Calculated properties

With LAK on r2SCAN geometries, we obtain for a Ga atom (neighbours O at 1.84, 1.86, 1.86 and 1.86 Å; nearest metal Ga at 2.75 Å; 4.21 Å from the defect) at an O vacancy with one H 2.3 Å away (charge 0; as H on metal; the missing O was bonded to 3 Ga; the metals nearest to the vacant site are Ga at 1.6 Å, Ga at 1.7 Å, Ga at 1.9 Å, Zn at 3.2 Å and Ga at 3.3 Å) in non-crystalline Ga-Zn oxide of metal composition Ga:Zn = 5:1 (remark: a learned potential made the glass; this form is never the stable one in HSE06) a s-orbital spin population in the atom's PAW sphere of 0.003 electrons, a n$_p$↑ − n$_p$↓ within the atomic PAW sphere of 0.003 electrons and a d spin density integrated over the atom's PAW sphere of 0.000 electrons.
Calculations on the band of the Si-O stretch of OH bonded to Si (mixed with the motion of the slab's own bonds; Si-O stretch of O bonded to Mo and Si; the higher in wavenumber of 2 such; 4 modes per cell) at the reacting site after the step O-H* + O-MoOCl3* → (O)2MoOCl2* + HCl (earlier: MoOCl4 binds at O-H and loses Cl as HCl) on amorphous SiO$_2$ with 4.1 OH/nm² (1.5 nm² supercell) with rev-vdW-DF2 (remark: such values missed their lab check in r2SCAN+rVV10; one small patch, and a learned potential made the glass; the product may have lower forms) yield an intensity-weighted average harmonic wavenumber of 973 cm-1.
Calculations on the Sn–vacancy complex (Sn$_\text{Zn}$–V$_\text{Zn}$) in wurtzite zinc monoxide (P6$_3$mc) (most stable geometry for each charge state) with HSEsol (remark: not checked against measurements) yield a lowest eigenvalue of the elastic dipole tensor in charge state +2, with the Fermi level at the VBM (positive for lattice expansion) of -0.1 eV, an intermediate principal value of the elastic dipole tensor (positive = expansive) for charge state +2, Fermi level at the VBM of 13.4 eV and a maximum eigenvalue of the elastic dipole tensor P$_{ij}$ for q = +2 and E$_F$ = E$_{VBM}$ (positive = expansive) of 13.6 eV.
With r2SCAN, we obtain for the Sn–Ta complex (Sn$_\text{Hf}$–Ta$_\text{Hf}$) in monoclinic hafnium(IV) oxide (P2$_1$/c) (charge +1, atom: Sn with 7 O at 2.02 to 2.51 Å, part of the defect) a ground-state partial charge on tin from Bader analysis of 2.56 e.
Calculations on CH3 adsorbed on Ru/Si-terminated CsCl-type RuSi(110) precovered with 14.4 Si per nm² (0.97 nm² cell) with r2SCAN+rVV10//rev-vdW-DF2 (remark: the same calculation in rev-vdW-DF2 missed its lab check on clean surfaces; the surface itself rearranges; the layer rearranges into a higher form than its reference, and a lower one may exist) yield a ΔE$_{ads}$ (negative for stable adsorption) of -2.38 eV and a ΔΔE_ads vs. clean surface (positive = weaker binding) of -0.70 eV.
Calculations on the recoil ejection of F from the surface of fluorinated bixbyite In2O3(111), with 10.1 F per nm² (T = 0 K, cell area A = 1.78 nm², outward recoil ⊥ surface, F bound to 2 substrate In atoms, height −0.39 Å relative to the topmost atom) with r2SCAN molecular dynamics (remark: not checked against measurements) yield an estimated asymptotic outward kinetic energy of F for an initial recoil energy of 5.52 eV of 0.28 eV and an estimated asymptotic outward kinetic energy of F for an initial recoil energy of 7.731 eV of 2.38 eV.
With r2SCAN+rVV10//rev-vdW-DF2, we obtain for the reaction Hf(cyclo[CCHCHCHCH])Cl3* → HfCl3* + cyclo[CCHCHCHCH]* on Si-terminated HfSi(210) (axes b < c < a) (remark: this method puts whole depositions too far uphill; an adsorbate's ring lies on the surface, and has nearly left its metal) a ΔE of reaction with adsorbates at infinite separation of -0.15 eV.
Calculations on few-layer GaSe (N = 5) with layer sequence AbbA–CaaC–AbbA–CaaC–AbbA (sites labeled bottom to top, uppercase for anions and lowercase for cations) with rev-vdW-DF2 (remark: not checked against measurements; sensitive to the choice of valence shells) yield an E$_b$ per interface of 15.65 meV Å⁻².
With HSE06, we obtain for V_Ga near the interface of pseudomorphic Al$_{0.5}$Ga$_{0.5}$N on GaN(0001) (distance 1.6 Å into the Al$_{0.5}$Ga$_{0.5}$N from interface 1, Ga-face GaN(0001) against Al$_{0.5}$Ga$_{0.5}$N, site coordinated by 4 N) (remark: one site in one model; this method missed its lab check) an optical (vertical) defect level for charge -2 → -3, referenced to the valence band edge of GaN of 2.91 eV, a relaxation energy after the vertical transition from charge -2 to -3 of 0.75 eV, an optical (vertical) defect level for charge -3 → -2, referenced to the valence band edge of GaN of 1.58 eV, a relaxation energy after the vertical transition from charge -3 to -2 of 0.58 eV and a configuration-coordinate difference ΔQ between the -2 and -3 charge states of 1.8 amu^½ Å.
Calculations on the aqueous cleavage of the Si-O bond of Si(OH)3-OPO(OH)2 (a cluster model of phosphosilicate glass) by OH⁻ with N(CH3)4⁺ (3 further explicit waters, etchant at 1 mol/L, its parts already together, associative path) with PBE0-D3(BJ)/SMD//B3LYP-D4 (remark: this method missed its lab check) yield a Gibbs energy of activation at 25 °C taken as the largest increase from the reactants or any preceding minimum of 55.8 kJ/mol and a decadic logarithm of the Eyring–Polanyi rate per bond in s⁻¹ at 25 °C with the pre-formed etchant complex at 1 mol dm⁻³ of 3.0.
Calculations on the reaction Mo(CO)6* → Mo(CO)5* + CO* on Si-terminated tetragonal MoSi2(112) precovered with 4.8 I per nm² (1.65 nm² cell) with rev-vdW-DF2 (remark: this method missed its lab check on clean surfaces' barriers; it binds differently on the clean surface) yield a transition-state energy relative to that on the clean surface, both referenced to the gas phase of 0.81 eV.
Calculations on the band of the O-H stretch of hydrogen-bonded OH bonded to Hf and Si (the lower in wavenumber of 2 such; one mode per cell) at the reacting site after the step O-H* + Hf(NMe2)4 → O-Hf(NMe2)3* + HNMe2 on 4H-SiC(0001) slab with one OH adsorbed on every first-layer Si atom (1.0 nm² supercell) with rev-vdW-DF2 (remark: an idealized termination; the product may have lower forms) yield a mean bond length ⟨r⟩ of the stretching bonds of 0.999 angstrom.
Calculations on a Ga atom (bonded to 5 O; 2.40 Å from the defect) at interstitial H (charge +1; as a hydroxyl; nearest metals Ga at 2.4 Å, Ga at 2.4 Å, Ga at 2.6 Å, Ga at 2.9 Å and Ga at 2.9 Å) in amorphous Ga-Zn oxide (Ga:Zn = 2:1) with r2SCAN (remark: such values missed their lab check; a learned potential made the glass; includes a lasting rearrangement of the glass) yield a ⁷¹Ga quadrupole coupling constant (C_Q) of 15.1 MHz and a quadrupole asymmetry parameter η of 0.09.
Calculations on the Si(CH$_3$)$_2$-O Si-O bond of the ring Si(CH$_3$)$_2$O(SiH$_2$O) (a low-k organosilicate cluster model) cleaved by H$_3$PO$_4$ in water (associative pathway, 3 additional explicit waters, etchant concentration 1 mol/L) with ωB97M-V/C-PCM//B3LYP-D4 (remark: this method missed its lab check; the change with temperature is unreliable) yield a log10 of the Eyring rate constant per bond (s⁻¹) at 80 °C and 1 M etchant of 2.9 and a log10 of the Eyring rate constant per bond (s⁻¹) at 160 °C and 1 M etchant of 2.9.
Calculations on the reaction Sn(tfac)2* + F* + Htfac(g) → Sn(tfac)3* + HF(g) (tfac = trifluoroacetylacetonate) at a top Sn atom (originally bonded to 5 O and 1 F) on fluorinated (110) surface of rutile SnO$_2$ bearing 9.3 F atoms per nm² (surface unit cell of 1.29 nm²) with rev-vdW-DF2//r2SCAN+rVV10 (remark: not checked against measurements; a state may be metastable; crowded by its periodic images; sensitive to the slab's thickness) yield a ΔE of ligand uptake of -0.07 eV.
Calculations on wurtzite AlN co-doped with Mg (16.7% of cation sites) and Sn (16.7% of cation sites) (cell relaxed to zero stress, single Al$_{32}$Mg$_8$Sn$_8$N$_{48}$ SQS, all units switched together via the layered hexagonal phase) with r2SCAN+rVV10 (remark: this method missed its lab check; real films switch at far lower fields) yield a homogeneous-switching coercive field from the path's steepest slope, forward of 27.2 MV/cm and a backward-switching intrinsic E$_c$, from the steepest gradient of the energy–polarization path of 26.1 MV/cm.
With PBEsol on rescaled r2SCAN geometries, we obtain for the V_Ir–S complex in orthorhombic iridium monosilicide (IrSi) (Pnma) (S coordination: 4 Si + 1 Ir) (remark: not checked against measurements) a binding energy of interstitial sulfur to the vacancy excluding ZPE (positive for attraction) of 2.46 eV and an E$_b$(S–vacancy) for interstitial S (positive = bound, incl. r²SCAN ZPE) of 2.48 eV.
With PBE0-D3(BJ)/SMD//B3LYP-D4, we obtain for the reaction of H$_3$O⁺(aq) with the SiO$_2$ model cluster SiF$_3$-OSi(OH)$_3$ that hydrolyzes the Si–O bond (1 explicit waters beyond the reactants, c(etchant) = 1 mol/L, associative) (remark: this method missed its lab check; with so few waters the separated reactants lie too high, so the etchant seems too reactive) a free energy of the product complex with respect to the isolated reactants at 25 °C of 50.6 kJ/mol.
With r2SCAN, we obtain for a Ga atom (neighbours O at 1.85, 1.86 and 1.86 Å; nearest metal Ga at 3.05 Å; 1.95 Å from the defect) with the most spin in its sphere at an O vacancy holding one H (charge 0; as H on metal; the missing O was bonded to 2 In and 1 Ga; nearest metals Ga at 2.0 Å, In at 2.0 Å, In at 2.1 Å, In at 3.7 Å and Ga at 3.7 Å) in amorphous In-Ga oxide (In:Ga = 1:1) (remark: a learned potential made the glass; it may ionize in a larger cell; this form is never the stable one in HSE06) a s-orbital spin population in the atom's PAW sphere of 0.139 electrons, a n$_p$↑ − n$_p$↓ within the atomic PAW sphere of 0.101 electrons and a d spin density integrated over the atom's PAW sphere of 0.004 electrons.
With r2SCAN + Landauer transport, we obtain for Mn replacing Si at the (131) twin boundary of C54-type TiSi$_2$ (1.37 solutes/nm², a < b < c setting) (remark: this method missed its lab check on pure metals' clean boundaries; what a magnetic solute adds depends strongly on the functional; may not be converged) a Δγ$_{GB}$ (specific resistance change from the clean GB) of -0.090 fΩ m², a specific resistance of 1.85 fΩ m², a mean electron reflection probability of 53.6 % and a Landauer G/A of 0.2894 ×10¹⁵ S/m².
With rev-vdW-DF2, we obtain for CH$_3$NH* → CH$_3$N* + H* on the Al-terminated D0₂₃ ZrAl$_3$(110) surface (remark: this method missed its lab check) an activation barrier relative to the adsorbed reactant of 1.34 eV.
With RPBE//rev-vdW-DF2, we obtain for the reaction Ni(Me-amd)* → Ni* + Me-amd* on Ni/Si-terminated NiSi(010) (axes b < a < c) (Me-amd: N,N'-dimethylacetamidinate) (remark: this method puts whole depositions too far uphill) a ΔE of reaction with adsorbates at infinite separation of -0.30 eV.
Calculations on the band of the bend of OH bonded to Ga and In (the higher in wavenumber of 2 such; one mode per cell) at the reacting site before the step O-H* + O-SiMe2(NMe2)* → (O)2SiMe2* + HNMe2 (earlier: SiMe2(NMe2)2 binds at O-H and loses NMe2 as HNMe2) on amorphous InGaZnO$_4$ with 6.9 OH/nm² (1.2 nm² supercell) with rev-vdW-DF2 (remark: not checked against measurements; one small patch, and a learned potential made the glass) yield an IR intensity per cell with the field normal to the surface of 1.6 km/mol.
With PBEsol on rescaled r2SCAN geometries, we obtain for a suspended 0.47 nm diameter [100]-oriented nanowire of tetragonal Al$_3$Os$_2$ (I4/mmm) (4 atoms per unit cell, composition Al$_2$Os$_2$, T = 300 K, transport along the wire axis) (remark: not checked against measurements; the relaxation wasn't fully converged) a ballistic Landauer conductance at μ − E$_F$ = -0.2 eV of 3.12 G₀, a ballistic Landauer conductance at μ − E$_F$ = -0.1 eV of 3.23 G₀, a ballistic Landauer conductance at μ − E$_F$ = +0.1 eV of 3.31 G₀ and a ballistic Landauer conductance at μ − E$_F$ = +0.2 eV of 3.64 G₀.